Computed values

formula & space group & system & theory & remark & result \\
\hline
ScZr$_{3}$Sn$_{2}$ & P$\bar{4}$m2 & substitutional antimony impurity at the tin site (Sb$_\text{Sn}$), 1 in 8 & DFT-HSE06 & - & density of states N(E) averaged over approximately E$_{F}$ ± 0.4 eV 0.644 states/eV per atom \\
VGa2Al8 & P-1 & - & DFT-HSE06 & - & density of states N(E) averaged over approximately E$_{F}$ ± 0.4 eV 0.337 states/eV per atom \\
HfTi$_{5}$N$_{6}$ & P4/mmm & neutral missing nitrogen atom (v$_\text{N}$) (site 3 of 4), 48-atom cell & r²SCAN+SOC & - & density of states N(E) averaged over approximately E$_{F}$ ± 0.4 eV 0.420 states/eV per atom \\
WRu$_{3}$Si$_{2}$ & P4/mmm & substitutional germanium impurity at the silicon site (Ge$_\text{Si}$), 25% Ge & DFT-PBEsol & - & density of states N(E) averaged over approximately E$_{F}$ ± 0.4 eV 0.451 states/eV per atom \\
Sn8Si7C & P1 & Bi substituting for Si (site 7 of 7), 1 in 14 & DFT-PBEsol & - & density of states N(E) averaged over approximately E$_{F}$ ± 0.4 eV 0.222 states/eV per atom \\
Sc2Ru3Ni & R-3m & - & DFT-HSE06 & - & density of states N(E) averaged over approximately E$_{F}$ ± 0.4 eV 0.442 states/eV per atom \\
Nb$_{5}$Se$_{4}$ & I4/m & substitutional gadolinium impurity at the niobium site (Gd$_\text{Nb}$) (12-fold site), 1 in 15 & PBEsol+U+SOC & - & density of states N(E) averaged over approximately E$_{F}$ ± 0.4 eV 0.576 states/eV per atom; net μ$_{spin}$ per cell 7.107 Bohr magnetons; largest local magnetic moment (spin contribution) 6.889 Bohr magnetons; maximum absolute m$_{orb}$ over all atomic sites 0.000 Bohr magnetons \\
V$_{3}$W$_{3}$N$_{4}$ & P4mm & neutral missing nitrogen atom (Va$_\text{N}$) (site 3 of 4), 40-atom cell & r²SCAN+SOC & - & density of states N(E) averaged over approximately E$_{F}$ ± 0.4 eV 0.490 states/eV per atom \\
InAl2C & P63/mmc & Pb substituting for In, 1 in 8 & DFT-PBEsol & - & density of states N(E) averaged over approximately E$_{F}$ ± 0.4 eV 0.165 states/eV per atom \\
PtAuB$_{2}$ & F222 & - & DFT-PBEsol & - & density of states N(E) averaged over approximately E$_{F}$ ± 0.4 eV 0.293 states/eV per atom \\
Pt$_{3}$Al & P4/mbm & substitutional beryllium impurity at the platinum site (Be$_\text{Pt}$) (site 3 of 3), 1 in 24 & DFT-HSE06 & - & density of states N(E) averaged over approximately E$_{F}$ ± 0.4 eV 0.352 states/eV per atom \\
La$_{2}$O & P4/mmm & substitutional carbon impurity at the oxygen site (C$_\text{O}$), 1 in 8 & DFT-PBEsol & - & density of states N(E) averaged over approximately E$_{F}$ ± 0.4 eV 0.874 states/eV per atom \\
TiIrGe & Pnma & - & DFT-HSE06 & - & density of states N(E) averaged over approximately E$_{F}$ ± 0.4 eV 0.510 states/eV per atom \\
LaHf$_{2}$Pd$_{9}$ & P4/mmm & neutral antisite hafnium on the palladium sublattice (Hf$_\text{Pd}$) (site 3 of 4), 24-atom cell & DFT-HSE06 & - & density of states N(E) averaged over approximately E$_{F}$ ± 0.4 eV 0.344 states/eV per atom \\
ZrTi3Mn2 & P4/mmm & - & DFT-r2SCAN & - & density of states N(E) averaged over approximately E$_{F}$ ± 0.4 eV 1.093 states/eV per atom; Voigt–Reuss–Hill shear modulus 48.98 GPa; Hill-averaged Young's modulus 131.6 GPa; single-crystal elastic constant C11 274.9 GPa; single-crystal elastic constant C12 87.82 GPa; single-crystal elastic constant C13 87.40 GPa \\
PtTe$_{2}$ & P$\bar{3}$m1 & substitutional indium impurity at the platinum site (In$_\text{Pt}$), 1 in 9 & DFT-PBEsol & doubtful: it relaxed to a cell whose proportions differ from the given one's by over 8% & density of states N(E) averaged over approximately E$_{F}$ ± 0.4 eV 0.417 states/eV per atom \\
AuCuSn2 & P1 & Ga substituting for Sn (site 3 of 6), 1 in 12 & DFT-PBEsol & - & density of states N(E) averaged over approximately E$_{F}$ ± 0.4 eV 0.351 states/eV per atom \\
Ca$_{2}$Zn$_{4}$InGa$_{3}$ & P$\bar{4}$m2 & substitutional tin impurity at the indium site (Sn$_\text{In}$), 1 in 4 & HISS & - & density of states N(E) averaged over approximately E$_{F}$ ± 0.4 eV 0.242 states/eV per atom \\
NbMoN2 & P63/mmc & F substituting for N, 25% F & DFT-r2SCAN & - & density of states N(E) averaged over approximately E$_{F}$ ± 0.4 eV 0.357 states/eV per atom \\
Au$_{5}$Ag$_{4}$Al & P4/mmm & substitutional lead impurity at the aluminum site (Pb$_\text{Al}$), 1 in 4 & BEEF-vdW & - & density of states N(E) averaged over approximately E$_{F}$ ± 0.4 eV 0.270 states/eV per atom \\
Au$_{7}$AgIn$_{6}$Sn$_{2}$ & Pmm2 & neutral indium self-interstitial (In$_\text{i}$), 32-atom cell & DFT-r2SCAN & - & density of states N(E) averaged over approximately E$_{F}$ ± 0.4 eV 0.311 states/eV per atom \\
SrCu$_{3}$O$_{4}$ & Pm$\bar{3}$n & substitutional indium impurity at the copper site (In$_\text{Cu}$), 1 in 12 & optB88-vdW & - & density of states N(E) averaged over approximately E$_{F}$ ± 0.4 eV 0.381 states/eV per atom \\
Ru$_{3}$Co$_{5}$Si$_{8}$ & R3 & substitutional gallium impurity at the cobalt site (Ga$_\text{Co}$) (next to 7 Si), 1 in 10 & DFT-PBEsol & - & density of states N(E) averaged over approximately E$_{F}$ ± 0.4 eV 0.470 states/eV per atom; largest local magnetic moment (spin contribution) 0.000 Bohr magnetons \\
Na$_{3}$CaTa$_{4}$N$_{8}$ & R$\bar{3}$m & - & DFT-PBEsol & - & density of states N(E) averaged over approximately E$_{F}$ ± 0.4 eV 0.186 states/eV per atom; mixing energy relative to CaTaN$_{2}$ and NaTaN$_{2}$ in the R$\bar{3}$m structure -4.327 meV per atom \\